DFT results

CaSnN2 in I-42d
functional: r2SCAN meta-GGA
CBM effective mass: 0.27 m0

MoSiGe in P3212
functional: rev-vdW-DF2
remark: doubtful: the gap is so narrow that the bands may be crossed or inverted
calculated band-gap energy: 0.0 eV